Computed values

3C-SiC (F-43m), C on Si's site next to N on C's site, 3C polytype, charge 0, spin 1/2, about C3v symmetry, nucleus: Si with 4 C at 1.87 to 1.94 Å, 3.05 Å from the atom with the most spin, mean of 6 alike; HSE06 hybrid DFT (remark: the isotropic part lacks core polarization); isotropic part of the ²⁹Si hyperfine tensor: -12.6 MHz; A_dip(²⁹Si) (A∥ = A_iso + 2A_dip): -2.03 MHz
diamond cubic elemental silicon, Au_Si–Li_i pair, charge 0, spin 1, about C3v symmetry, nucleus: Si with 3 Si at 2.33 Å and 1 Au at 2.36 Å, 2.36 Å from the atom with the most spin; r2SCAN on HSE06 geometries (remark: the ground state is unsure; rough, as it's sensitive to the k-mesh; the isotropic part lacks core polarization); isotropic part of the ²⁹Si hyperfine tensor: 16.8 MHz; A_dip(²⁹Si) (A∥ = A_iso + 2A_dip): 1.12 MHz
quartz (silicon(IV) oxide) (No. 154), Al_Si–Hf_Si pair, charge 0, spin 1/2, about C1 symmetry, nucleus: Si with 4 O at 1.60 to 1.62 Å, 3.48 Å from the atom with the most spin; HSE06 hybrid DFT (remark: HSE06, which gave the structure, may spread the hole too far; the isotropic part lacks core polarization); isotropic part of the ²⁹Si hyperfine tensor: 13.4 MHz; A_dip(²⁹Si) (A∥ = A_iso + 2A_dip): -0.84 MHz
β-Si3N4 (P63/m), Mg on Si's site next to P on Si's site, charge +1, spin 1, about C1 symmetry, nucleus: Si with 4 N at 1.72 to 1.74 Å, 3.54 Å from the atom with the most spin; r2SCAN on HSE06 geometries (remark: the isotropic part lacks core polarization); isotropic part of the ²⁹Si hyperfine tensor: 13.3 MHz; A_dip(²⁹Si) (A∥ = A_iso + 2A_dip): 0.12 MHz